Simulation summary

[r²SCAN] rhombohedral BFO [R3c]: formation energy = -1.48 eV/atom
[r2SCAN0] cubic iron(II) aluminate [Fd-3m]: formation energy = -2.96 eV/atom; vs experimental value: formation enthalpy = -1975 kJ/mol (cubic)